compound  symmetry  system  theory  remark  electron affinity (EA) [eV]
Fr2ScInCl6  #225  (1 1 0) slab, 11.6 Å film  HSEsol  -  2.83
ordered PtS0.5SeTe0.5  #4  2D sheet, 3 layers  rVV10  doubtful  5.17
ordered UO2Br0.5Cl0.5  -  2D sheet  optB86b-vdW+U+SOC  -  5.61
Rb2PdSSe  #36  (1 0 0) slab, 7.4 Å film  DFT (PBEsol)  -  2.16
Y2Sc2AlN5  C2/m  (100) surface, 14.1 Å film  r2SCAN meta-GGA  -  2.75
KInO2  P63/mmc  (11-20) surface, 5.0 Å film  HSE06 hybrid DFT  -  1.98
Zn5SSe3Te  R3m  (11-20) surface, 4.0 Å film  HSE06 hybrid DFT  -  2.92
GeSi2  I41/amd  (110) surface, 9.6 Å film, hydrogen-capped  r2SCAN meta-GGA  -  3.58
In4GaP5  I-4  (100) surface, 13.7 Å film  r2SCAN meta-GGA  -  3.53
Rb3LaCl6  #12  (0 1 0) slab, 8.0 Å film  TM  doubtful: the run may have ended in a false, metastable or unconverged electronic or spin state  2.28
CsO4Br  #141  (0 0 1) slab, 7.4 Å film  HSE12s  -  2.47
Sr2ZnPAs  #36  (1 1 0) slab, 8.2 Å film  HISS  -  1.66